First-principles data

ScAl$_{3}$ (110)/LiO (10-10) | r²SCAN+rVV10 | shortest nearest-neighbour distance across the interface: 1.79 Å | interfacial dipole: 2.43 eV